At the PET-OMat-S (machine-learned potential) level, Ca8SnGeP2 [I4/mmm] (remark: without LO-TO splitting) shows a maximum zone-center phonon frequency (no LO-TO splitting) of 220 1/cm.
At the PBEsol level, IrNbTaTi [No. 216] ((001) biaxial strain, ε = -1.5%) (remark: without LO-TO splitting) shows a maximum zone-center phonon frequency (no LO-TO splitting) of 271 1/cm.